DFT results

TaH3F2 + BH3 → TaH4F + BH2F (gas-phase ligand exchange) was studied in ωB97X-D3(BJ), where its R_Ta–F (reacting bond in reactant 1) equals 1.86 Å, its Ta-F Mayer BO (reacting bond, reactant 1) equals 1.06, its q(Ta) (Hirshfeld, reactant 1) equals 0.73 e, its length of the boron–hydrogen bond that reacts in the second reactant equals 1.20 Å, its B–H Mayer bond order in the second reactant (reacting bond) equals 0.98 and its boron partial charge in reactant 2 (Hirshfeld scheme) equals 0.18 e.